Simulation summary

According to PBE, Pb4Se3S (Pm-3m) (remark: doubtful: the cell and its end members may not have kept one structure) has a ΔH_mix relative to PbS (Fm-3m) and PbSe (Fm-3m) of 9.261 meV per atom.
According to TPSS, Pb2SeS (P4/mmm) (remark: doubtful: the cell and its end members may not have kept one structure) has a ΔH_mix relative to PbS (Fm-3m) and PbSe (Fm-3m) of 13.59 meV per atom.